crystal & case & method & remark & C 1s binding energy shift with respect to C bound to 3 H and another C in gaseous SiH$_{3}$(NiPr$_{2}$) (adsorbate-free surface's work function added) [eV] \\
\hline
Mo(110)-(2×1) with 0.5 ML of O in threefold hollow sites & C atom (in C6H14N; bonded to 3 H and C; one of 4 alike) of the adsorbed product of the step SiH3(NiPr2) → SiH3* + NiPr2*, coverage 0.89 per nm² & RPBE ΔSCF on r2SCAN+rVV10 geometries & not checked against measurements; the product may have lower forms & -1.03 \\